First-principles data

γ-Ni31Si12 by PBEsol => net magnetic moment 0.00 μB/atom